The (100) facet of Fe2Ni2PdPt2 (space group C2/m) (8.1 Å thick film) was studied in DFT-r2SCAN, where its mean distance to the nearest neighbour equals 2.531 Å, its distance between the film's outermost nuclei equals 7.193 Å and its shortest distance between two atoms equals 2.482 Å. Within DFT-r2SCAN, the (101) facet of Al3Co2Ni (space group P4/mmm) (10.7 Å thick film) is found to have a mean distance to the nearest neighbour of 2.407 Å, a distance between the film's outermost nuclei of 9.737 Å and a shortest distance between two atoms of 2.322 Å. The (100) facet of B2CaCo2N (space group I4/mmm) (6.9 Å thick film) was studied in DFT-r2SCAN, where its mean distance to the nearest neighbour equals 1.789 Å, its distance between the film's outermost nuclei equals 5.444 Å and its shortest distance between two atoms equals 1.369 Å. Within DFT-PBEsol, the (100) facet of Ir2Si2U (space group P4/nmm) (4.1 Å thick film) (remark: not the ground state) is found to have a mean distance to the nearest neighbour of 2.446 Å, a distance between the film's outermost nuclei of 2.782 Å and a shortest distance between two atoms of 2.368 Å. A (11-20) film of CaP2Zr (approximately 9 Å thick, indexed in the ordered unit cell, with Cd on the outermost Ca sites) was studied in DFT-PBEsol, where its mean distance to the nearest neighbour equals 2.580 Å, its height between the outermost atoms equals 7.865 Å and its distance from a replaced site to the nearest atom of the rest of the film equals 2.571 Å. Within DFT-PBEsol, the (11-20) facet of Co3FeNi4 (space group R3m) (6.1 Å thick film) is found to have a mean distance to the nearest neighbour of 2.356 Å, a distance between the film's outermost nuclei of 4.929 Å and a shortest distance between two atoms of 2.310 Å. A sheet of silicon monotelluride (space group Cmc2_1) (3L) was studied in HSE06+D3, where its mean distance to the nearest neighbour equals 2.445 Å, its height between the outermost atoms equals 19.48 Å and its mean spacing of the layers equals 7.520 Å. A (001) film of In2LaPd (roughly 11 Å in thickness, outermost In sites occupied by Cd) was studied in DFT-PBEsol, where its mean distance to the nearest neighbour equals 2.849 Å, its height between the outermost atoms equals 10.30 Å and its distance from a replaced site to the nearest atom of the rest of the film equals 2.842 Å.